{"formula": "CuNiAl12", "sg": "R-3, rhombohedral", "xc": "EAM (force field)", "θ_D from elastic constants [K]": 433.6}
{"formula": "TiAuZnAl", "sg": "P2/m, monoclinic", "xc": "r2SCAN", "θ_D from elastic constants [K]": 359.7}
{"formula": "La8PtAu2", "sg": "C2/m", "xc": "PBEsol", "θ_D from elastic constants [K]": 147.1}
{"formula": "TiIn3", "sg": "I4/mmm", "xc": "PBEsol", "θ_D from elastic constants [K]": 295.4}
{"formula": "Cd4SeTe3", "sg": "Amm2, orthorhombic", "xc": "r2SCAN", "θ_D from elastic constants [K]": 165.3}
{"formula": "Pd2Pt6Si", "sg": "Immm", "xc": "PET-MAD-S 1.6 (machine-learned potential)", "θ_D from elastic constants [K]": 181.3}
{"formula": "TlTaF6", "sg": "R-3m, rhombohedral", "xc": "PBEsol", "θ_D from elastic constants [K]": 136.6}
{"formula": "InGaAs2", "sg": "Cmmm, orthorhombic", "xc": "PBEsol", "θ_D from elastic constants [K]": 228.6}
{"formula": "La8PdSn2", "sg": "C2/m", "xc": "PBEsol", "θ_D from elastic constants [K]": 145.0}
{"formula": "Sc5GeS5", "sg": "C2/m, monoclinic", "xc": "PBEsol", "θ_D from elastic constants [K]": 490.8}
{"formula": "Cu5Ge", "sg": "C2/m, monoclinic", "xc": "PBEsol", "θ_D from elastic constants [K]": 328.0}
{"formula": "CsRb2Ag3AsP", "sg": "R3m, rhombohedral", "xc": "r2SCAN", "θ_D from elastic constants [K]": 159.1}
{"formula": "NbPtGe", "sg": "Pnma, orthorhombic", "xc": "r2SCAN", "θ_D from elastic constants [K]": 291.0}
{"formula": "MgCd3HgSeTe4", "sg": "Cm, monoclinic", "xc": "HSE06", "θ_D from elastic constants [K]": 167.3}
{"formula": "ZnGeP2", "sg": "C2, monoclinic", "xc": "HSE06", "θ_D from elastic constants [K]": 437.8, "experiment": "ZnGeP2 (chalcopyrite, I-42d): Debye temperature = 428 K (calorimetric, 0 K value, low-temperature specific heat)"}
{"formula": "HfZrPtAu", "sg": "P4mm", "xc": "r2SCAN", "θ_D from elastic constants [K]": 261.4}
{"formula": "Hg2ZnCd3S2Se4", "sg": "P1, triclinic", "xc": "HSE06", "θ_D from elastic constants [K]": 196.1}
{"formula": "HgSbAs", "sg": "R3m, rhombohedral", "xc": "PBEsol", "θ_D from elastic constants [K]": 141.0}
{"formula": "TiCoAgAl", "sg": "P4mm, tetragonal", "xc": "PBEsol", "θ_D from elastic constants [K]": 385.5}
{"formula": "Pt4NiAlCo4", "sg": "Cmmm, orthorhombic", "xc": "EAM (force field)", "θ_D from elastic constants [K]": 287.6}
{"formula": "TiNb2Ge6", "sg": "C222, orthorhombic", "xc": "HSE06", "θ_D from elastic constants [K]": 516.1}
{"formula": "Ag2SiSSe2", "sg": "Cmc21, orthorhombic", "xc": "PET-OMAD-S (machine-learned potential)", "θ_D from elastic constants [K]": 204.2}
{"formula": "BaCa2Zn11", "sg": "Immm", "xc": "SevenNet-0 (machine-learned potential)", "θ_D from elastic constants [K]": 150.9}
{"formula": "Ti5MoMn6", "sg": "Immm", "xc": "r2SCAN", "θ_D from elastic constants [K]": 497.6}